DFT results

Compound  Method  Result
BBO (11-20) on Sb2Te2Se (0001)  r2SCAN+rVV10  interface separation energy 0.333 J m⁻²; closest atomic contact across the interface 2.66 Å; interface dipole -0.629 eV
cesium chloride (110) on barium magnesium fluoride (010), fit 2  r2SCAN+rVV10  interface separation energy 0.378 J m⁻²; closest atomic contact across the interface 2.92 Å; interface dipole -0.859 eV
barium fluoride (111) on XeF3 (10-1)  r2SCAN+rVV10  interface separation energy 0.222 J m⁻²; closest atomic contact across the interface 2.58 Å; interface dipole 0.0221 eV
R-3 CaSnF6(01-12) on Pca21 ZrO2(210)  r2SCAN+rVV10  interface separation energy 0.999 J m⁻²; closest atomic contact across the interface 2.14 Å; interface dipole 0.0540 eV
iridium triphosphide (110) on gallium arsenide (110)  r2SCAN+rVV10  interface separation energy 1.69 J m⁻²; closest atomic contact across the interface 2.25 Å; interface dipole -0.216 eV
NaRhO2 (10-14) on silicon (100)  r2SCAN+rVV10  interface separation energy 2.40 J m⁻²; closest atomic contact across the interface 1.69 Å; interface dipole -0.935 eV
hexagonal lanthanum (0001) on nickel monoboride (111)  r2SCAN+rVV10  interface separation energy 3.18 J m⁻²; closest atomic contact across the interface 2.56 Å; Φ(La) − Φ(NiB) -1.95 eV
cubic zirconia (111) on potassium bismuthide (10-10), fit 2  r2SCAN+rVV10  interface separation energy 0.240 J m⁻²; closest atomic contact across the interface 2.88 Å; interface dipole 0.963 eV